Simulation summary

wurtzite cadmium telluride, Mn-on-Cd substitution (Mn_Cd), 1/18 substitution by r2SCAN -> lattice constant a 4.623 Å, lattice constant c 7.580 Å, mean distance from the doped site to its 4 nearest neighbours 2.750 Å, change in volume per atom -0.580 %
Zr₂TiZn₃, (101) thin film, ~12 Å thick ({310} of the parent cubic lattice), outermost Zn replaced by Cd by r2SCAN -> spin polarisation near the Fermi level 6.91 %, largest spin moment on one atom 1.060 μB
BaMnFeP2 (I-4m2), (100) surface, 5.7 Å film by r2SCAN -> mean distance to the nearest neighbour 2.455 Å, distance between the film's outermost nuclei 4.095 Å, shortest distance between two atoms 2.198 Å
Zr4CuC2N (R-3m), neutral Zr vacancy (3-fold site), 32-atom cell by HSE06 -> density of states within about 0.4 eV of the Fermi level 0.379 states/eV per atom
Hg2Zn3Se3Te2 (Cm), (010) surface, 6.3 Å film by HSE06 -> electron affinity 3.77 eV
HfNb₂MoC₄ (0 1 0) (#12), film 6.3 angstroms in thickness by r2SCAN -> surface energy 3.05 J/m2
BeCd₃O₄ (#31), In-on-Cd substitution (In_Cd) (site 2 of 2), 1/12 substitution by HSE06 (remark: doubtful: it includes the strain energy of another functional's geometry) -> substitution energy -0.51 eV
FeNi₄Al (1 0 0) (#12), film 15.2 angstroms in thickness by r2SCAN -> net magnetic moment 0.76 μB/atom
Cs2ReFBr5 (I4mm) by r2SCAN (remark: not the ground state) -> net magnetic moment 0.33 μB/atom
C15 TiCo₂, Nb-on-Ti substitution (Nb_Ti), 1/8 substitution by SOGGA11 -> substitution energy 0.53 eV
TiRhP (#157), neutral Ti-on-Rh antisite (Ti_Rh), calculated in a cell of 27 atoms by HSE06 -> density of states within about 0.4 eV of the Fermi level 0.440 states/eV per atom
YHBrI (R3m) by r2SCAN+D3(BJ) -> lattice constant a 3.904 Å, lattice constant c 22.15 Å
Sc₃BiTe₂ (1 1 0) (#139), film 5.8 angstroms in thickness by r2SCAN -> surface energy 0.32 J/m2
SnGeSi4 (P3m1), Ga substituting for Sn (next to 1 Ge and 3 Si), 1 in 6 by r2SCAN (remark: doubtful) -> substitution energy -0.37 eV
Nb₃Te (#223), Na-on-Nb substitution (Na_Nb), 1/24 substitution by r2SCAN -> substitution energy 2.45 eV
HgSrO₂ (#166) by HSE06 -> hole mass (harmonic mean over directions) 1.230 m_e